Calculated properties

amorphous Si3N4 surface with 4.3 NH2 nm⁻² and 4.3 NH nm⁻², reaction [C4H7O2]* + Ru(tmm)(CO)3 → [C4H7O2]Ru(tmm)(CO)2* + CO (Ru(tmm)(CO)3 = tricarbonyl(trimethylenemethane)ruthenium) at a full inhibitor layer of butanoic acid (bound by nPrCOOH + NH2* → C4H7O2* + NH3; 4.3 per nm²), A = 1.16 nm² per cell by rev-vdW-DF2//r2SCAN+rVV10 (remark: not checked against measurements; its edge-sharing tetrahedra may be unusually reactive; one patch of a glass that a learned potential made; the slab has a lower form) → transition-state energy (relative to the separated reactants) 1.89 eV, activation barrier (from the adsorbed state) 2.40 eV, reaction energy (from the separated reactants to the adsorbed products) 1.85 eV, reaction energy (from the separated reactants to the separated products) 1.63 eV
(111) surface of copper with one adatom, reaction CuI* + PMe3(g) → CuI(PMe3)* at the added Cu atom (originally bonded to 3 Cu), surface area of 1.37 nm² per cell by r2SCAN+rVV10 (remark: not checked against measurements) → reaction energy of the ligand's uptake -1.99 eV
the second transition state in the aqueous cleavage of the Si-N bond of Si(NH2)3-NH2 (a cluster model of silicon nitride) by H2SO4, 3 further explicit waters, etchant at 1 mol/L, its parts already together, associative path; at this point: Si-N breaks by B3LYP-D4/C-PCM → Si-N distance (bond to the leaving group) 3.124 Å, magnitude of the imaginary frequency 81 cm-1
7 at.% F-doped silica glass (SiOF) modeled as Si36F8O68, reaction Si-F + HCl → Si-Cl + HF of one molecule with one Si-F bond, one representative 1.57 Å bond, attacked Si coordinated by 1 F and 3 O, leaving F by 1 Si by PBE0-D3(BJ) on r2SCAN+rVV10 geometries (remark: not checked against measurements; the glass is a bond-switching model) → energy of the molecule beside the bond before it reacts (relative to the free gas and the empty glass) -0.37 eV
amorphous SiO2 with 4.1 OH per nm², band of the bend of OH bonded to Si (mixed with the Si-O stretch of OH bonded to Si; motion of the slab's own bonds; the higher in wavenumber of 2 such; one mode per cell) at the reacting site before the step O-H* + Si(nPr)Cl3 → O-Si(nPr)Cl2* + HCl, 1.5 nm² cell by r2SCAN+rVV10 (remark: one small patch, and a learned potential made the glass; less sure, as it couples to atoms that were held) → share of the named motion in the band 61 %
N_O defect in a-In-Zn-O (In/Zn = 1/2), O site, originally CN = 4 with r(Zn–O) = 1.95, 1.98 Å and r(In–O) = 2.17, 2.28 Å by DFT (r2SCAN) (remark: a learned potential made the glass; not checked against measurements, and a related check on crystals missed; a single hole may be bound too weakly; one site in one model; in a larger cell the conduction band may take its electrons) → effective correlation energy U 0.84 eV
a proton bound to N at the 180° domain wall on (10-10) in wurtzite AlN, the zigzag inversion boundary IDB*, charge +1, one defect per 93 Å² of wall, wall moving held flat by r2SCAN on r2SCAN+rVV10 geometries (remark: not checked against measurements) → barrier for the same area of wall without the defect 3.110 eV
AlH3Cl(a) → AlH2Cl(a) + H(a) on the Ir(111) facet by harmonic transition-state theory on optB88-vdW//rev-vdW-DF2 (remark: the same calculation in rev-vdW-DF2 missed its lab check on barriers; a bond is so stretched that an adsorbate may be little more than its pieces; no saddle was found on the path) → log10 of the forward rate constant in s⁻¹ (200 °C) 11.8, log10 of the forward rate constant in s⁻¹ (300 °C) 12.1, log10 of the forward rate constant in s⁻¹ (400 °C) 12.3, log10 of the backward rate constant in s⁻¹ (300 °C, per site at unit coverages) 11.9